Computed values

r2SCAN run on rhombohedral InTc3O12 (R3c) finished: formation energy = -1.5 eV/atom
r2SCAN shifted to the HSE06 gap run on monoclinic Na3Cu(CO3)(PO4) (P21/m) finished: long-wavelength refractive index = 1.60, ε_inf = 2.56, 589 nm refractive index = 1.62, birefringence Δn at long wavelengths = 0.072, Δn at 589 nm = 0.083, Abbe no. = 36
HSE06 run on tetragonal Mg2TeS (I-42d) finished: computed bandgap energy = 3.4 eV
r2SCAN run on trigonal Pd2InGa2 (P-3m1) finished: per-atom electron population of the occupied Pd(4d) states = 9.3, centre of gravity of the occupied Pd 4d states with respect to the Fermi energy = -3.64 eV, per-atom electron population of the occupied In(5s) states = 1.0, centre of gravity of the occupied In 5s states with respect to the Fermi energy = -6.27 eV, per-atom electron population of the occupied In(5p) states = 1.9, centre of gravity of the occupied In 5p states with respect to the Fermi energy = -3.93 eV